Crystal	Space group	Functional	Result
FeCr2Se4	C2/m	r²SCAN	m$_e$* (DOS) 12 m_e; effective DOS N$_c$ (T = 300 K) 1e+21 cm⁻³; ΔE to next CB (same spin) 0.00 eV; effective mass of a hole (m*$_h$) 1.4 m_e; hole density-of-states effective mass 3.4 m_e; N$_V$ (300 K) 1.6e+20 cm⁻³
ScAgCaTe₃	#12	r2SCAN+rVV10	m$_e$* (DOS) 0.50 m_e; effective DOS N$_c$ (T = 300 K) 9e+18 cm⁻³; energy offset of the second conduction band from the first 0.43 eV; effective mass of a hole (m*$_h$) 0.34 m_e; hole density-of-states effective mass 0.51 m_e; N$_V$ (300 K) 9.2e+18 cm⁻³